## 4H-SiC, C–S defect pair (CSi–SC), 4H, q = +1, Cs symmetry
PBEsol at r²SCAN's lattice results
mean C–C distance (defect C to 3 neighbours): 1.563 angstrom